Simulation summary

According to r2SCAN+rVV10, BiLaS3 in #11 has a n(S 3p) per atom summed over filled states of 4.7 and a mean energy of the filled sulfur 3p states measured from the valence band edge of -2.27 eV.
At the DFT (r2SCAN) level, Na2Nb2O5Cl2 in I4/mmm shows a calculated min. direct gap of 2.74 eV.